Simulation summary

Within r²SCAN, Nb1 Ru3 Ta2 [P4/mmm] is found to have a V/N of 15.9 A^3/atom.